Task: estimate the HSE06-D3(BJ) result for the band of the Hf-O stretch of OH bonded to Hf (one mode per cell) at the reacting site after the step (O)2HfCl2* + H2O → (O)2HfCl(OH)* + HCl (earlier: HfCl4 binds at O-H and loses Cl as HCl, then the grafted group loses Cl as HCl to another O-H) on amorphous SiO2 with 4.1 OH per nm² (1.5 nm² cell) (remark: not checked against measurements; one small patch, and a learned potential made the glass; the product may have lower forms; less sure, as it couples to atoms that were held).
Answer: IR intensity per cell with the field normal to the surface 140 km/mol